DFT results

Compound; System; Functional; Result
second transition state in the aqueous oxidation of the Si-Ge bond of SiH2(GeH3)-GeH3 (a cluster model of SiGe) by H2O2; "2 further explicit waters, etchant at 1 mol/L, multistep oxidation; at this point: Ge-O forms, Si-Ge breaks, O-O breaks and H transfer"; B3LYP-D4/C-PCM; "r(Si–Ge_leaving) 2.491 Å; modulus of the imaginary frequency ω_i 486 cm^-1"
second intermediate on the aqueous HF + H3O⁺ pathway for breaking the Si-Ge bond of the Si(OH)3-GeH3 cluster representing SiGe; "3 further explicit waters, etchant at 1 mol/L, its parts already together, associative path; at this point: with the bond broken and a new group on the center"; B3LYP-D4/C-PCM; "r(Si–Ge_leaving) 4.132 Å; internuclear separation R(Si–F) of the new bond 1.605 Å; angle θ between the newly formed bond and the bond to the leaving group (LG) 150 degrees"
IM2 in H2O-driven scission of the Si–Ge bond of the SiGe model cluster Si(OH)F2–GeH3 in water; "3 further explicit waters, in pure water, associative path; at this point: with the bond broken and a new group on the center"; B3LYP-D4/C-PCM; r(Si–Ge_leaving) 4.279 Å
intermediate on the aqueous H2SO5 oxidation pathway for the Si-Ge bond of the SiH2(OH)-GeH3 cluster representing SiGe; "3 further explicit waters, etchant at 1 mol/L, its parts already together, multistep oxidation; at this point: adduct"; B3LYP-D4/C-PCM; r(Si–Ge_leaving) 2.392 Å
the second transition state in the aqueous oxidation of the Si-Ge bond of SiH2(OH)-GeH3 (a cluster model of SiGe) by H2O2 with HF; "3 further explicit waters, etchant at 1 mol/L, its parts already together, multistep oxidation; at this point: Ge-O forms, Si-Ge breaks, O-O breaks and 3 H transfers"; B3LYP-D4/C-PCM; "r(Si–Ge_leaving) 2.505 Å; modulus of the imaginary frequency ω_i 267 cm^-1"
first transition state in the aqueous oxidation of the Si-Ge bond of Si(OH)3-GeH3 (a cluster model of SiGe) by H2O2 with F⁻; "3 further explicit waters, etchant at 1 mol/L, its parts already together, multistep oxidation; at this point: Si-F forms"; B3LYP-D4/C-PCM; "r(Si–Ge_leaving) 2.376 Å; modulus of the imaginary frequency ω_i 129 cm^-1; internuclear distance of the nascent Si–F bond 2.253 Å; angle between the forming bond and the leaving-group bond 78 degrees"
first intermediate (INT1) of the SiH2(OH)-GeH3 + NH2O⁻ reaction in water (Si–Ge bond cleavage, cluster model of SiGe); "3 further explicit waters, etchant at 1 mol/L, associative path; at this point: adduct"; B3LYP-D4/C-PCM; r(Si–Ge_leaving) 2.416 Å
TS3 structure on the Si–Ge cleavage pathway of Si(GeH3)(OH)2-GeH3 (a molecular model of SiGe) reacting with HF in water; "6 further explicit waters, etchant at 1 mol/L, associative path; at this point: H transfer"; B3LYP-D4/C-PCM; "r(Si–Ge_leaving) 4.099 Å; modulus of the imaginary frequency ω_i 935 cm^-1"
third transition state in the aqueous cleavage of the Si-Ge bond of SiH(OH)2-GeH3 (a cluster model of SiGe) by water (helped by H3PO4); "3 further explicit waters, etchant at 1 mol/L, associative path; at this point: H transfer"; B3LYP-D4/C-PCM; "r(Si–Ge_leaving) 4.735 Å; modulus of the imaginary frequency ω_i 804 cm^-1"
intermediate in the aqueous oxidation of the Si-Ge bond of SiH2(GeH3)-GeH3 (a cluster model of SiGe) by HO2⁻; "no further explicit waters, etchant at 1 mol/L, multistep oxidation; at this point: adduct"; B3LYP-D4/C-PCM; "r(Si–Ge_leaving) 2.411 Å; internuclear separation R(Si–O) of the new bond 1.832 Å; angle θ between the newly formed bond and the bond to the leaving group (LG) 86 degrees"
first intermediate on the reaction profile for Si-Ge bond breaking in water with HF as the etchant (SiGe represented by the Si(GeH3)(SiH3)(OH)-GeH3 cluster); "3 further explicit waters, etchant at 1 mol/L, associative path; at this point: adduct"; B3LYP-D4/C-PCM; "r(Si–Ge_leaving) 2.409 Å; internuclear separation R(Si–F) of the new bond 1.834 Å; angle θ between the newly formed bond and the bond to the leaving group (LG) 91 degrees"
second activated complex formed as HF splits the silicon–germanium bond of SiF3-Ge(SiH3)3 (a cluster mimicking SiGe) in aqueous solution; "3 further explicit waters, etchant at 1 mol/L, associative path; at this point: Si-Ge breaks"; B3LYP-D4/C-PCM; "r(Si–Ge_leaving) 3.246 Å; modulus of the imaginary frequency ω_i 82 cm^-1"